First-principles data

Task: estimate the DFT-r2SCAN result for cubic Fr₂RbYF₆ (No. 225).
Answer: first-neighbor distance r(Y–F) 2.17 Å, first-neighbor distance r(Rb–F) 2.69 Å and first-neighbor distance r(Fr–F) 3.44 Å

Task: estimate the DFT-r2SCAN result for V4CrMn (P4/mmm).
Answer: V/N 12.4 Å3/atom

Task: estimate the DFT-r2SCAN result for Ca2MgIn5 (I4/mmm).
Answer: stiffness coefficient c11 84.6 GPa, stiffness coefficient c12 15.0 GPa, stiffness coefficient c13 26.7 GPa, stiffness coefficient c33 82.2 GPa, stiffness coefficient c44 33.4 GPa and stiffness coefficient c66 26.9 GPa

Q: What does DFT-r2SCAN give for hexagonal Y₃Ni₂AuIn₃ (No. 189)?
A: The Y-site V_zz is 2.38 ×10²¹ V/m², the asymmetry parameter η of the Y EFG tensor is 0.64, the Ni-site V_zz is 7.43 ×10²¹ V/m², the asymmetry parameter η of the Ni EFG tensor is 0.00, the modulus of the nickel nuclear quadrupole coupling e²Qq/h is 29.1 MHz and the frequency of the uppermost Ni NQR line is 14.6 MHz.